Task: estimate the PBE result for Na3GdBr6 (R3) (+1.5% uniaxial strain along [0001], other dimensions held).
Answer: highest spin magnetic moment among all atomic sites 6.765 μ_B, total energy per atom referenced to zero strain 0.463 meV/atom and uniaxial stress σ (positive in tension) 0.362 GPa

Q: What does LDA give for manganese(II) iodide (#12) (-0.8% uniaxial strain along [010])?
A: The magnetic moment is 0.00 μB per atom.

Q: What does HSE06 give for ScInN2 (R-3m) (+2.4% biaxial strain in the (0001) plane)?
A: The calculated energy gap is 3.06 eV.

Q: What does PBEsol give for GeScGaSe4 (#119)?
A: The crystallographic density D_x is 5.423 g/cm³, the mean distance to the closest neighbouring atom is 2.656 angstrom, the lattice parameter a is 5.374 angstrom, the cell length c is 10.67 angstrom and the avg. NN distance at the Ga site (6 neighbors) is 2.666 angstrom.

Task: estimate the PBE result for indium monoselenide (#194).
Answer: average volume per atom 26.2 Å^3/atom

Task: estimate the PW91 result for Cu2PbO2 (C2/c) (+2.25% shear strain between [001] and [010]).
Answer: hole eff. mass (directional harmonic avg.) 1.470 m_e, total energy per atom referenced to zero strain 0.277 meV/atom and shearing stress 0.271 GPa

Q: What does PBE+D3(BJ) give for Sn5ZnO6 (P4mm)?
A: The average electron effective mass is 0.36 m_e.

Q: What does LDA give for PbHgS2 (R3m)?
A: The average electron effective mass is 0.19 m_e.

Q: What does PBE0@PBE give for GeSi2N4 (Pm) (-0.8% biaxial strain in the (001) plane)?
A: The calculated energy gap is 5.86 eV.

Task: estimate the PBEsol result for intermetallic MnRu3 (#123) (remark: doubtful).
Answer: ρλ figure of merit for basal-plane transport 3.837 10⁻¹⁶ Ω m² and product of resistivity and electron mean free path along the c direction 4.526 10⁻¹⁶ Ω m²

Task: estimate the PBE result for copper indium diselenide (#38).
Answer: crystallographic density D_x 5.476 g/cm³, mean distance to the closest neighbouring atom 2.508 angstrom, lattice parameter a 8.365 angstrom, unit-cell edge length b 8.346 angstrom and cell length c 11.69 angstrom
In the lab, CuInSe2 (chalcopyrite, I-42d) shows a density of 5.77 g/cm³.

Q: What does PBEsol give for rutile-type zirconia (#136) (remark: without LO-TO splitting)?
A: The top zone-centre optical mode is 769 cm^-1.
In the lab, ZrO2 (monoclinic, P21/c) shows a highest zone-centre phonon of 757 cm⁻¹ (highest Raman-active mode, Raman spectroscopy).

Task: estimate the PBEsol result for calcium titanate (#221) (on the lattice of SrTiO3).
Answer: lowest ω_opt(Γ) (< 0 if imaginary) -160.9 cm^-1, mean electronic dielectric constant ε_∞ 6.393, zero-frequency electronic refractive index (directional average) 2.529 and optical anisotropy Δn (n_e − n_o) 0.000
Experimentally, unstrained CaTiO3 (Pnma) has an electronic permittivity of 6 (from n squared) and a refractive index of 2.35 (average over directions). Experimentally, unstrained CaTiO3 (perovskite, Pnma) has a size of the birefringence of 0.017 (at 589 nm).

Task: estimate the PET-MAD-S 1.6 (machine-learned potential) result for SnPbSi6 (R3m) (remark: without LO-TO splitting).
Answer: top zone-centre optical mode 456 cm^-1

Task: estimate the EAM (force field) result for Ti2PdCu (Pmm2).
Answer: VRH shear modulus G 30.20 GPa, isotropic Young's modulus in the Voigt–Reuss–Hill (VRH) scheme 83.63 GPa, ν_H 0.385, isotropic aggregate V_P 4.810 km s⁻¹, polycrystalline shear wave velocity 2.082 km s⁻¹ and Debye temperature from elastic constants 278.9 K

Q: What does MACE-MPA-0 (machine-learned potential) give for LaBeSbO (P4/nmm) (remark: doubtful: the cell is unstable against strain in DFT)?
A: The VRH shear modulus G is 23.19 GPa, the isotropic Young's modulus in the Voigt–Reuss–Hill (VRH) scheme is 63.18 GPa, the elastic stiffness coefficient c11 is 138.9 GPa, the elastic stiffness coefficient c12 is 46.63 GPa, the elastic stiffness coefficient c13 is 55.29 GPa and the elastic stiffness coefficient c33 is 101.6 GPa.